Calculated properties

According to r2SCAN, GaAgNi2 (space group P4/mmm) has an ε_2 at 3 eV excluding the intraband (Drude) term of 12 and an ε_2 at 5 eV excluding the intraband (Drude) term of 6.5.
According to r2SCAN, Sc4AuTeSe2 (space group P2/m) has an ε_2 at 3 eV excluding the intraband (Drude) term of 4.4 and an ε_2 at 5 eV excluding the intraband (Drude) term of 8.4.
At the r2SCAN level, MgIn4 (space group P4/mmm) shows an ε_2 at 3 eV excluding the intraband (Drude) term of 4.2 and an ε_2 at 5 eV excluding the intraband (Drude) term of 0.90.
At the r2SCAN level, BaAuZn2Al (space group I4mm) shows an ε_2 at 0.5 eV excluding the intraband (Drude) term of 38, an ε_2 at 0.75 eV excluding the intraband (Drude) term of 38, an ε_2 at 1 eV excluding the intraband (Drude) term of 48, an ε_2 at 1.25 eV excluding the intraband (Drude) term of 43, an ε_2 at 1.5 eV excluding the intraband (Drude) term of 33 and an ε_2 at 2 eV excluding the intraband (Drude) term of 18.
According to r2SCAN+rVV10, AgBa2Sb2 (space group C2/m) has an ε_2 at 3 eV excluding the intraband (Drude) term of 9.5 and an ε_2 at 5 eV excluding the intraband (Drude) term of 6.7.
At the r2SCAN level, NbNi6Ge (space group P-6m2) shows an ε_2 at 3 eV excluding the intraband (Drude) term of 22 and an ε_2 at 5 eV excluding the intraband (Drude) term of 9.2.
At the r2SCAN level, Ga2IrSr (space group Cmcm) shows an ε_2 at 3 eV excluding the intraband (Drude) term of 6.7 and an ε_2 at 5 eV excluding the intraband (Drude) term of 5.3.
At the r2SCAN level, TiZnAl2 (space group P4/mmm) shows an ε_2 at 0.5 eV excluding the intraband (Drude) term of 13, an ε_2 at 0.75 eV excluding the intraband (Drude) term of 11, an ε_2 at 1 eV excluding the intraband (Drude) term of 12, an ε_2 at 1.25 eV excluding the intraband (Drude) term of 15, an ε_2 at 1.5 eV excluding the intraband (Drude) term of 18 and an ε_2 at 2 eV excluding the intraband (Drude) term of 23.